[RPBE] Ta-for-Cu substitution at the (211) twin boundary in θ-CuAl2, one solute atom per 0.74 nm² (remark: not checked against measurements; a lower, rearranged form isn't counted): minimum segregation energy over all sites, relative to a substitutional site in bulk CuAl2 (negative if bound) = -0.75 eV